Computed values

According to HSE06, the Te$_{Si}$ defect in silicon-I (charge +1, spin 1/2, about Td symmetry, nucleus: Si with 4 Si at 2.35 to 2.36 Å, 5.76 Å from the atom with the most spin, mean of 12 alike) (remark: probably depends on the cell's size; sensitive to the k-mesh; the isotropic part lacks core polarization) has a principal ²⁹Si hyperfine value (smallest in size) of -16.1 MHz, a principal ²⁹Si hyperfine value (middle in size) of -16.2 MHz and a principal ²⁹Si hyperfine value (largest in size) of -17.0 MHz.